DFT results

1. bare TiN(100), MoCl5 adsorbed on a full inhibitor layer of thiophene (bound by thiophene → C4H3S* + ½ H2; 3.9 per nm²), less one molecule per cell,, 1.78 nm² cell: r2SCAN+rVV10 shortest distance from the molecule's Cl to the surface's Ti 2.39 Å, closest approach of the molecule's Mo to any inhibitor C atom 2.14 Å, z(Mo, precursor) − z(top heavy atom, undisturbed layer) -0.9 Å, Q$_{Bader}$(adsorbate) -1.10 e
2. trigonal LiNbO$_3$, point defect Si$_\text{O}$: DD-RSH-CAM (remark: a further charge may be stable) maximum stable charge state 6 e, lowest charge state that is stable -2 e
3. bare Cu(111), (cyclopentadienyl)tris(dimethylamido)hafnium adsorbed on a full inhibitor layer of CF3COOH (bound by CF3COOH → C2O2F3* + ½ H2; 6.1 per nm²), 1.48 nm² cell: transition-state theory on optB88-vdW//r2SCAN+rVV10 (remark: not checked against measurements; the adsorbed precursor is ionized, so this holds only at about one per cell; with estimated vibrations) Arrhenius E$_{des}$ for intact molecular desorption at 250 °C 1.24 eV, log10 of the rate coefficient for molecular desorption in s⁻¹ at 150 °C 4.3, log10 of the rate coefficient for molecular desorption in s⁻¹ at 250 °C 7.2, log10 of the rate coefficient for molecular desorption in s⁻¹ at 350 °C 9.1
4. Cl impurity at the coincidence-matched Rh(111)/bilayer-graphene heterointerface, substituting on the most open Rh site, one solute atom per 0.81 nm², matched at 13:16 surface cells, rotated by 13.9°, graphene strained by -1.6% and -1.6%: r2SCAN+rVV10 (remark: not checked against measurements; an idealized interface, with no sites tried inside the graphene) solute segregation energy, referenced to a substitutional site in bulk Rh (negative values favour segregation) -2.95 eV
5. amorphous Si$_3$N$_4$ surface bearing 4.3 fluorine atoms and 4.3 NH groups per square nanometer, etch step (*N)SiF3 + H(g) → *N• + SiHF3(g) (H• breaking the last Si-N back bond, from the Si side; once the site has reacted with 2 HF), at a site with one Si that starts bonded to F at 1.57, F at 1.58, F at 1.58 and N at 1.67 Å, whose 1.67 Å bond breaks, 1.16 nm² cell: HSE06-D3(BJ)//r2SCAN+rVV10 (remark: its edge-sharing tetrahedra may be unusually reactive; one patch of a glass that a learned potential made; one site of one small amorphous model; the surface is metastable, as it has a lower form) theoretical band gap E$_g$ of the thin slab after reaction (surface states included, any gas-phase product removed) 1.96 eV, highest occupied energy level of the slab relative to vacuum after the reaction step and removal of any gaseous product -6.65 eV, lowest unoccupied energy level of the slab relative to vacuum after the reaction step and removal of any gaseous product -4.68 eV
6. amorphous-phase Ga$_2$O$_3$, Ga atom (bonded to 5 O; 3.71 Å from the defect) at interstitial H (charge -1; as H on metal; nearest metals Ga at 1.6 Å, Ga at 2.8 Å, Ga at 2.9 Å, Ga at 3.0 Å and Ga at 3.2 Å): LAK on r2SCAN geometries (remark: such values missed their lab check; a learned potential made the glass; usually not the lowest form at this charge; the sign means little, as η is near 1) ⁷¹Ga C_Q 19.7 MHz
7. gas-phase dissociative electron attachment e⁻ + SiH3(NEt2) → SiH2(NEt2)⁻ + H: r2SCAN-D4//ωB97X-D3(BJ) (remark: not checked against measurements) thermodynamic threshold (T = 0 K) 2.59 eV
8. atomic Cl adsorbed on bare bixbyite In2O3(111), coverage 0.56 per nm²: r2SCAN+rVV10 total Bader charge summed over the adsorbate atoms, net of nuclear charge -0.67 e, adsorption-induced vacuum level shift 0.17 eV, absolute value of the Hirshfeld magnetic moment on the adsorbate 0.00 μ_B
9. methylated a-SiO$_2$ slab modeling SiOCH, bearing 2.8 Si-CH$_3$ groups and 1.4 OH groups per nm², reaction O-H* + Si2Cl6 → O-Si(SiCl3)Cl2* + HCl, 1.45 nm² cell: optB88-vdW//r2SCAN+rVV10 (remark: r2SCAN+rVV10 missed its lab check on barriers; one patch of a glass that a learned potential made; the slab may have a lower form) reaction barrier from the adsorbed state 0.89 eV, apparent activation energy relative to the separated reactants 0.15 eV
10. initially bare Ge(100), with buckled dimers (p(2×2)), after adsorbing 3.1 F per nm², removal of one surface atom as GeF(g), 1.28 nm² cell: RPBE//r2SCAN+rVV10 (remark: not checked against measurements; an upper bound) ΔE$_{removal}$ at the most favorable site found, with any ligands drawn from the surface 2.97 eV
11. gaseous InH3, name: indium trihydride: ωB97M-V without VV10//ωB97X-D3(BJ) (remark: not checked against measurements) mean static electronic polarisability 5.96 Å³
12. InMe3 adsorbed on Si(100)-(2×1), with one F on each dimer atom, coverage 0.85 per nm², intact: RPBE-D3//r2SCAN+rVV10 (remark: not checked against measurements; at best metastable, as a reacted form is lower in r2SCAN+rVV10) E$_{slab}$+ads − E$_{slab}$ − E$_{ads}$,free -0.22 eV